DFT results

HSE06 at r²SCAN's lattice run on wurtzite AlN, nitrogen–gallium complex (N_i–Ga_Al), defect charge +3, C1 point symmetry (remark: the structure may be metastable in r2SCAN) finished: N–N bond length at the defect = 1.109 Å